With r²SCAN+SOC, we obtain for a Mg3Y3AuCu2(10-10) slab in #189 (6.4 Å slab) a theoretical bandgap of 0.00 eV.